Simulation summary

[r2SCAN + a Boltzmann size-effect model] Pt8Ti [I4/mmm], (101)-oriented single crystal, current direction [11-1], completely diffuse boundary scattering at the surfaces (remark: not checked against measurements; its bulk resistivity comes from a calculation that missed its lab check): resistivity of a 5 nm wide square wire at 295 K = 30.3 μΩ-cm, resistivity of a 10 nm wide square wire at 295 K = 21.5 μΩ-cm, resistivity of a 20 nm wide square wire at 295 K = 16.9 μΩ-cm
[r²SCAN] β-silicon nitride [P6_3/m], Sc_Si, charge -1, atom: N with 2 Si at 1.66 to 1.67 Å and 1 Sc at 1.99 Å, 2.0 Å from the defect: N Bader charge q (ground state) = -2.19 e, change in N Bader charge relative to the perfect crystal = 0.12 e
[r²SCAN] aluminum arsenide (AlAs) [F-43m], ISF lying in the (111) plane: normal displacement across the fault (positive for expansion) = 0.023 Å, −eΔφ across the fault, going toward the cation face (φ = electrostatic potential) = 0.049 eV
[r2SCAN+rVV10] tetragonal ZrO2:Sn (P42/nmc, Sn at 3.12% of cations), 0 GPa, Zr31SnO64 quasirandom supercell, single configuration: V/N_cation = 33.62 Å³
[scalar-relativistic r2SCAN] Mo + Mo system (two neutral atoms in free space), lowest state identified, spin-unrestricted SCF: ⟨S**2⟩ at r = 1.3 Å = 0.42, ⟨S**2⟩ at r = 1.4 Å = 0.40, ⟨S**2⟩ at r = 1.5 Å = 0.34, ⟨S**2⟩ at r = 1.6 Å = 0.26, ⟨S**2⟩ at r = 1.8 Å = 0.75, ⟨S**2⟩ at r = 2 Å = 2.05
[PBEsol on r2SCAN geometries] extra Rb atom in OSG (SiCOH) in which one quarter of the bridges are CH2, defect charge +1, ensemble average over cells (remark: not checked against measurements; the glass is a bond-switching model): ΔE‡ for 10 Å migration from the lowest-energy site = 1.20 eV
[r2SCAN+rVV10] α-cristobalite SiO2(101) with 4.9 single silanols per nm², band of the bend of CH bonded to two C and Hf (mixed with the C-C stretch of CH bonded to two C and Hf; the 4th highest in wavenumber of 6 such; 2 modes per cell) at the reacting site after the step O-H* + HfCp(NMe2)3 → O-Hf(C5H5)(NMe2)2* + HNMe2, 1.6 nm² cell (remark: not checked against measurements; the product may have lower forms): infrared intensity per cell for polarization perpendicular to the surface = 1.1 km/mol
[r2SCAN on r2SCAN+rVV10 geometries] clean TiN(100) surface, C atom (bonded to 2 O and C, and to N of the surface) of intact adsorbed tBuCOOH, coverage 0.86 × 10¹⁴ cm⁻² (remark: at best metastable, as a reacted form is lower): ground-state QTAIM charge of C = 1.30 e
[GGA-PBEsol] Cu adatom on Pt(111), adsorbed without reacting with the surface (remark: the same calculation in r2SCAN+rVV10 missed its lab check): adatom binding energy E_b, free-atom reference (positive = bound) = 3.60 eV
[r2SCAN-D4//ωB97X-D3(BJ)] the gas-phase dissociative ionization e⁻ + PH(OMe) → P(OMe) + H⁺ + 2 e⁻ (remark: not checked against measurements): thermodynamic threshold (T = 0 K) = 16.67 eV
[r2SCAN+rVV10] Si(100)-(2×1) slab, one OH plus one H per dimer, every OH on the same row side, etch step (*Si)2(*SiH)Si(OH) + HF(g) → (*Si)2(*SiH)SiF + H2O(g) (HF replacing OH), 1.18 nm² surface cell: ZPE(TS) − ZPE(adsorbed state) = -0.02 eV, ZPE correction to the transition-state energy (vs. separated reactants) = 0.07 eV, zero-point vibrational energy correction to the adsorption energy before reaction = 0.09 eV, zero-point contribution to the reaction energy with reactants and products both at infinite separation = 0.02 eV
[optB88-vdW//rev-vdW-DF2] the reaction CH4* → CH3* + H* on Rh(211) (remark: not checked against measurements): surface reaction energy ΔE, each adsorbate in its own cell = -0.20 eV
[transition-state theory on r2SCAN+rVV10] Si36O75H6 model of amorphous SiO2 with a 1:6 OH-to-Si ratio, reaction Si-OH + H2O → Si-OH + H2O of one molecule with one Si-OH bond, at one Si–O–H site with a 116° angle, chosen for a low-energy product, scissile bond 1.62 Å, 4 O on the attacked Si, 1 H and 1 Si on the leaving O (remark: not checked against measurements; the glass is a bond-switching model; leaves out any barrier to the bond's final parting; no tunnelling or back reaction): common logarithm of the preexponential factor A in s⁻¹ (T = 25 °C, zero-point contribution included) = 14.8, log₁₀ k (k in s⁻¹, from the reactant complex, 400 °C) = 6.9, base-10 logarithm of the per-bond reaction rate in s⁻¹ under equilibrium with the gas phase (p = 1 bar, T = 400 °C) = -1.9, common logarithm of the preexponential factor A in s⁻¹ (T = 400 °C, zero-point contribution included) = 13.8, log₁₀ k (k in s⁻¹, from the reactant complex, 900 °C) = 9.5, base-10 logarithm of the per-bond reaction rate in s⁻¹ under equilibrium with the gas phase (p = 1 bar, T = 900 °C) = 0.8
[r2SCAN on r2SCAN+rVV10 geometries] hydroxylated monoclinic HfO2(-111), with 2.3 terminal OH and 2.3 bridging OH per nm², surface Hf atom (bonded to 7 O, and to Cl of the adsorbate; 1.8 Å below the adsorbate-free surface's top heavy atom) beside intact adsorbed ZrCl4, coverage 0.76 per nm² (remark: at best metastable, as a reacted form is lower; a bond of the surface opens): ground-state QTAIM charge of Hf = 2.66 e, QTAIM charge of Hf in the presence of the core hole, including the hole's charge = 2.80 e
[GGA-PBEsol] perovskite-type SrTiO3 in which zirconium replaces 1 of the titanium atoms in 4 formula units, P1 phase, (111) thin film with 0% in-plane biaxial strain, axes a_pc ≤ b_pc ≤ c_pc (remark: not checked against measurements; for one orientation of the dopants; the cell is polar, so this may be a frozen ferroelectric's response; omits the quantum motion that keeps real SrTiO3 non-polar; includes local shifts around the defects): ionic polarization P_ion (nominal charges) = 15.1 μC/cm²
[r2SCAN+rVV10] a free-standing (011) film of 8 cation layers cut from polar orthorhombic (Pca21) ZrO2, polar axis c, with 2 × (O replaced by 2 F) on each face per 38 Å² cell (remark: not checked against measurements; it may have no barrier to the lower form; only metastable): separation of cation layers 1 and 2 (layer 1 at the face with positive polarization charge) = 1.686 Å, separation of cation layers 2 and 3 (layer 1 at the face with positive polarization charge) = 1.841 Å, separation of cation layers 3 and 4 (layer 1 at the face with positive polarization charge) = 1.801 Å, separation of cation layers 4 and 5 (layer 1 at the face with positive polarization charge) = 1.815 Å, separation of cation layers 5 and 6 (layer 1 at the face with positive polarization charge) = 1.798 Å, separation of cation layers 6 and 7 (layer 1 at the face with positive polarization charge) = 1.803 Å
[GGA-PBEsol] aluminum nitride (AlN) [P6_3mc], ordered substitutional alloy with Fe occupying 1/8 of the Al sites, WZ structure, P3m1 Al7FeN8 cell, charge state q = 0: average cell edge a reduced to the host unit cell = 3.125 Å, average lattice constant ⟨c⟩ in terms of the host cell = 5.012 Å
[ωB97M-V//ωB97X-D3(BJ)] dissociative electron attachment to gas-phase AlOF2 yielding O⁻ and AlF2 (remark: not checked against measurements): thermodynamic threshold (T = 0 K) = 3.17 eV
[LAK on r2SCAN geometries] reduced-density amorphous InGaZnO4 (ρ = 5.53 g cm⁻³), O atom (bonded to 3 In and 1 Zn at 2.06 to 2.23 Å), melt-quench model no. 4, without defects (remark: such values missed their lab check; a learned potential made the glass): ¹⁷O NMR quadrupolar coupling parameter C_Q = 3.77 MHz
[harmonic transition-state theory on rev-vdW-DF2] the reaction TiF4* + AlH3* → AlH3F* + TiF3* on Al-terminated γ-TiAl(110) (remark: this method missed its lab check on barriers): base-10 logarithm of the per-site forward rate constant in s⁻¹ at 200 °C and unit coverages = 7.3, base-10 logarithm of the per-site forward rate constant in s⁻¹ at 300 °C and unit coverages = 8.3, base-10 logarithm of the per-site forward rate constant in s⁻¹ at 400 °C and unit coverages = 9.0
[r²SCAN] germanium (Ge), As_Ge-H_i complex, experimental lattice constants, q = 0 (remark: such values missed their lab check; one k-point can split like atoms by about 0.3 eV): ΔE_B(Ge 2p) w.r.t. perfect bulk (initial-state approx., 1 atom, 6.2 Å from defect center) = -0.12 eV
[r2SCAN+rVV10] unpassivated a-Al2O3 slab without adsorbates, reaction Hf(NEtMe)4 → Hf(NEtMe)3* + NEtMe* (Hf(NEtMe)4 = tetrakis(ethylmethylamido)hafnium), 1.11 nm² supercell (remark: one patch of a glass that a learned potential made): Hf–O bond length of the newly formed bond in the product = 2.17 Å, N–Al bond length of the newly formed bond in the product = 1.95 Å
[rev-vdW-DF2] the reaction cyclo[CH(SiI)CHCHCHCH]* → (Cp)* + SiI* on Si-terminated MnP-type RhSi(011) (axes b < a < c) (remark: this method missed its lab check; further bonds break past the saddle): E_a from the adsorbed reactant = 0.69 eV
[r²SCAN] amorphous In-Ga oxide (In:Ga = 1:1), O atom (bonded to 3 In and 1 Ga at 1.92 to 2.28 Å), defect-free, quenched sample 1 (remark: such values missed their lab check; a learned potential made the glass): ¹⁷O NMR quadrupolar coupling parameter C_Q = 4.00 MHz, η_Q = 0.75